Task: estimate the r2SCAN+rVV10 result for Cs5SbS4Br2 (Amm2).
Answer: 5p orbital population per Cs atom (occupied states) 6.0, cesium 5p band centre (filled states only, valence band top at zero) -7.45 eV, 5s orbital population per Sb atom (occupied states) 1.3, antimony 5s band centre (filled states only, valence band top at zero) -10.03 eV, 5p orbital population per Sb atom (occupied states) 2.5 and 3p orbital population per S atom (occupied states) 5.0

Task: estimate the r2SCAN+rVV10 result for Rb8Rh3O8 (C2/m).
Answer: enthalpy of formation -1.19 eV per atom

Q: What does DFT-r2SCAN give for K2Ga2O(BO3)2 (P321, no. 150)?
A: The average Bader volume per K atom is 19.8 Å³, the average Bader volume per Ga atom is 8.7 Å³, the average Bader volume per B atom is 1.8 Å³ and the average Bader volume per O atom is 17.6 Å³.

Task: estimate the DFT-r2SCAN result for V4MoCr5 (P4/mmm, no. 123).
Answer: average volume per atom 12.9 Å3/atom

Q: What does DFT-r2SCAN give for RuRh6Pt5 (Immm, no. 71)?
A: The bare conduction-electron plasma energy E_p is 6.03 eV, the minimum unscreened plasma energy over polarizations is 5.86 eV, the −ε_1/ε_2 at 633 nm is 1.1, the solar energy absorption of an opaque layer is 17 %, the luminous transmittance of a 10 nm thick film is 12 % and the spectral width of the indefinite-permittivity range is 0.00 eV.

Task: estimate the DFT-r2SCAN result for Rb3Sc(BO3)2 (P-3m1, no. 164).
Answer: 4p orbital population per Rb atom (occupied states) 5.9, rubidium 4p band centre (filled states only, valence band top at zero) -10.05 eV, 3d orbital population per Sc atom (occupied states) 1.2, scandium 3d band centre (filled states only, valence band top at zero) -3.33 eV, 2p orbital population per B atom (occupied states) 1.1 and boron 2p band centre (filled states only, valence band top at zero) -4.32 eV

Q: What does DFT-r2SCAN give for KHg(BC3N3)(CN) (P2_1/c, no. 14)?
A: The E_above_hull is 433 meV per atom, the E_coh per atom is 5.15 eV per atom, the mass density is 2.78 g/cm^3 and the formation energy E_f calculated with spin–orbit coupling (SOC) is 0.040 eV per atom.

Q: What does DFT-r2SCAN give for CsPdAlF6 (Pnma, no. 62)?
A: The average volume per atom is 15.4 Å3/atom.

Task: estimate the r2SCAN+U result for Ba8Y4CuW3O24 (I4/mmm).
Answer: average volume per atom 15.0 Å3/atom

Task: estimate the DFT-r2SCAN result for Rb3Zn2F9 (R-3c, no. 167).
Answer: μ_0M 0.11 T and spin polarization at the Fermi level -100 %

Task: estimate the DFT-r2SCAN result for AgRuO3 (R-3c).
Answer: average volume per atom 12.7 Å3/atom

Task: estimate the DFT-r2SCAN result for MnFe3Al2 (Cmmm, no. 65).
Answer: plasma energy ħω_p 3.78 eV, rms band velocity at the Fermi level 3.86 ×10⁵ m/s, bulk resistivity × electron mean free path 15.2 ×10⁻¹⁶ Ω m², ħω_p,min 3.35 eV, Drude plasma energy (maximum over directions) 4.24 eV and ρλ product along the best axis 12.7 ×10⁻¹⁶ Ω m²